First-principles data

r2SCAN meta-GGA predicts that Ti3CuAl2 (P2/m) has a length of lattice vector a of 4.853 Å, a b of 5.509 Å and a c of 6.890 Å.
SevenNet-0 (machine-learned potential) gives a neutral C-on-N antisite (site 3 of 3) in Hf4Zr2CN5 (C2/m) (36-atom cell, from the pure elements) a ΔEf of 1.37 eV.
DFT-LDA gives substitutional iron on the chromium site (FeCr) (site 3 of 7) in Mo3Cr13 (Amm2) (1 out of 26) an average DOS within approximately ±0.4 eV of the Fermi level of 1.065 states/eV per atom, a spin polarization P close to the Fermi level of 6.23 %, a cell spin magnetic moment of 2.288 Bohr magnetons and a maximum site-projected spin moment of 1.831 Bohr magnetons.
r2SCAN meta-GGA predicts that the (1 0 0) La3Co2Si2N3 surface (I4/mmm) (d_slab = 5.7 Å) has a mean nearest-neighbour (NN) spacing of 2.119 Å, a separation of the film's two opposite outermost atomic planes of 3.950 Å and a min. internuclear distance of 1.739 Å.